C5H5N adsorbed on clean Ru(0001), molecularly adsorbed at 0.99 per nm² by rev-vdW-DF2 -> shortest bond from adsorbate N to surface Ru 2.08 Å